With r2SCAN+rVV10, we obtain for the (103) surface of ZnIn2GeAs4 (I-42m) a surface energy of 0.83 J m-2.

Calculations on the (031) surface of Ca3Ag6In5 (Immm) with r2SCAN meta-GGA (remark: perhaps lowered by a distortion) yield a surface energy of 0.77 J m-2.

Calculations on a (120)-oriented surface of orthorhombic Ga2ZnGeN4 (Pmn2_1, no. 31) with r2SCAN meta-GGA yield a surface energy of 1.84 J m-2.

With r2SCAN meta-GGA, we obtain for a (100)-oriented surface of orthorhombic C4N6 (Cmce, no. 64) a surface energy of 0.04 J m-2.

With r2SCAN+rVV10, we obtain for a (11-26)-oriented surface of CuPt-ordered InSb0.5As0.5 a surface energy of 0.66 J m-2.

Calculations on a (11-20)-oriented surface of trigonal Nb2Ta6Ti (P-3m1, no. 164) with r2SCAN meta-GGA yield a surface energy of 2.43 J m-2.

Calculations on a (100)-oriented surface of orthorhombic PbAg2SeS2 (Cmc2_1, no. 36) with r2SCAN+rVV10 yield a surface energy of 0.32 J m-2.

Calculations on the (101) surface of HfTi5N5 (C2/m) with r2SCAN meta-GGA yield a surface energy of 1.71 J m-2.

Calculations on a (11-20)-oriented surface of rhombohedral MnZnLa2O6 (R-3, no. 148) with r2SCAN meta-GGA yield a surface energy of 1.21 J m-2.

Calculations on the (104) surface of Fe2CoPt4Cu (P4mm) with r2SCAN meta-GGA yield a surface energy of 1.83 J m-2.

With r2SCAN meta-GGA, we obtain for a (11-22)-oriented surface of hexagonal strontium gallate (P6_3, no. 173) a surface energy of 1.20 J m-2.

Calculations on the (131) surface of Hf2CuGe4 (Cmcm) with DFT-LDA yield a surface energy of 1.74 J m-2.

With DFT (PBEsol), we obtain for a (11-22)-oriented surface of hexagonal AlSrSi (P-6m2, no. 187) a surface energy of 0.89 J m-2.

Calculations on a (110)-oriented surface of monoclinic ordered Ta0.5Nb0.5ON (C2/m, no. 12) with r2SCAN meta-GGA yield a surface energy of 0.94 J m-2.

Calculations on a (001)-oriented surface of monoclinic Fe12Gd2P7 (Pm, no. 6) with r2SCAN meta-GGA yield a surface energy of 1.61 J m-2.

Calculations on a (110)-oriented surface of monoclinic SnCdAg2SeS3 (Pc, no. 7) with r2SCAN+rVV10 yield a surface energy of 0.40 J m-2.